formula; case; theory; remark; result
Ru(CH2CHCH2)2(cod) adsorbed on Ru(0001) precovered with 10.1 H per nm²; 1.59 nm² cell, cod: 1,5-cyclooctadiene; rev-vdW-DF2; the search may have missed a lower arrangement of the layer; "sum of net atomic Bader charges over the adsorbate 0.11 e; Δφ on adsorption -1.23 eV; upper end of the adsorbate's harmonic vibrational spectrum 3119 cm^-1"
GaAs; V_As-Be_Ga complex, charge +1, spin 1/2, about Cs symmetry, nucleus: As with 4 Ga at 2.45 to 2.47 Å, 2.46 Å from the atom with the most spin, mean of 2 alike; PBEsol on HSE06 geometries; this charge is never the stable one; "arsenic-75 quadrupolar coupling constant CQ 30.3 MHz; net unpaired spin inside the atomic Voronoi polyhedron 0.036 electrons"